DFT results

With detailed balance with unit sticking on optB88-vdW//rev-vdW-DF2, we obtain for the Al(CH3)2F adsorbate on the Al/Rh-terminated RhAl(110) facet (remark: the same calculation in rev-vdW-DF2 missed its lab check on binding energies) a desorption rate constant at 200 °C, log10(k/s⁻¹) of 1.2, a desorption rate constant at 300 °C, log10(k/s⁻¹) of 4.2 and a desorption rate constant at 400 °C, log10(k/s⁻¹) of 6.2.

With ωB97X-D3(BJ), we obtain for the pre-reactive complex for gas-phase ligand exchange between MoF6 and Al(CH3)3 to form Mo(CH3)F5 and Al(CH3)2F (calculated as a singlet) a distance between the Mo and F atoms whose bond is broken in the reaction of 1.86 angstrom, a Mayer bond index of the Mo-F bond that the reaction cleaves of 0.76, a distance between the Al and C atoms whose bond is broken in the reaction of 1.96 angstrom, a Mayer bond index of the Al-C bond that the reaction cleaves of 1.06, a distance between the Mo and C atoms that become bonded in the reaction of 4.07 angstrom and a Mo-C Mayer bond order (bond formed by the reaction) of 0.00.

With RPBE//rev-vdW-DF2, we obtain for *CHC → *C2 + *H on NiSi2(111) (Si-terminated) (remark: not checked against measurements) a reaction energy for separately adsorbed reactants and products of 0.55 eV.

Calculations on an intermediate of the gas-phase ligand exchange Cu(Me-amd) + SiH3N(CH3)2 → Cu(N(CH3)2) + SiH3N(C(CH3)(NCH3))(CH3) (singlet, with both the old and the new bonds; Me-amd: N,N'-dimethylacetamidinate) with ωB97X-D3(BJ) yield a ΔS(298 K, 1 bar) relative to separated reactants of -202.8 J/(mol K), a copper–silicon interatomic distance for the additional bond joining the reactants of 2.36 angstrom, a Cu-Si Mayer bond order (extra bond between the reactants) of 0.18 and an overall charge on the first reactant's atoms by Hirshfeld (stockholder) partitioning of 0.29 e.

With rev-vdW-DF2, we obtain for an ordered monolayer of the sulfonic acid C18H38O3S (R-SO3H → RSO3* + ½ H2, R = octadecyl) on (111) face of bare copper (grafting density 5.21 molecules/nm², 2 per simulation cell) (remark: not checked against measurements) a reaction energy per molecule relative to the uncoated surface and gas-phase molecules (negative = favorable) of -2.36 eV, an area-normalised energy of reaction between the uncoated substrate and the vapour (negative when exothermic) of -12.3 eV/nm² and a surface work function prior to functionalisation of 5.08 eV.

With ωB97M-V//ωB97X-D3(BJ), we obtain for the gas-phase dissociation Ti(NH2)2(NMe2)⁺ → Ti(NH2)(NMe2)⁺ + NH2 (remark: not checked against measurements) a fragmentation energy at 0 K of 3.92 eV.

With DD-r2SCAN, we obtain for a Te substitutional on O (Te_O) in m-hafnium oxide (O site with 4 Hf ligands, mean bond length 2.20 Å, net spin moment 1 μB when the charge is +5 and 0 μB when it is +4, metastable geometry at charge +4) (remark: it has rearranged away from the named sites; one charge is never the lowest (negative U); an unsure charge correction; such values missed their lab check) a relaxation energy in charge state +5, from the equilibrium geometry of charge state +4 of 0.92 eV, a HR factor, q = +5, starting at the q = +4 geometry of 30, a ħω_eff, charge state q = +5, along the +5/+4 configuration coordinate of 24 meV, a relaxation energy in charge state +4, from the equilibrium geometry of charge state +5 of 0.97 eV, a HR factor, q = +4, starting at the q = +5 geometry of 32 and a ħω_eff, charge state q = +4, along the +5/+4 configuration coordinate of 24 meV.

Calculations on the GeH(GeH3)(OH)-H + HO2⁻ reaction (aqueous Ge–H oxidation, Ge cluster model) (3 additional explicit water molecules, 1 M etchant, stepwise oxidation) with ωB97M-V/SMD//B3LYP-D4 (remark: this method missed its lab check; no saddle was found, so a constrained structure stands in for it) yield an electronic energy of the Ge–O bond-forming first transition state with respect to the separated reactants of -21.0 kJ/mol.